Simulation summary

Crystal  Space group  System  Method  Remark  m_e* [m_e]
ZnPbS2  #166  -  PBE+SOC  doubtful: the gap is so narrow that the bands may be inverted  0.23
Sn3CdO4  -  2D slab, uniaxial strain of +2% in the sheet plane, transverse to the shortest primitive vector, no Poisson relaxation  LDA  doubtful  2.17
K2TeBr6  #225  under 2 GPa pressure  LDA  -  0.26
Zn4CdMg3O8  #6  -  vdW-DF2  -  0.25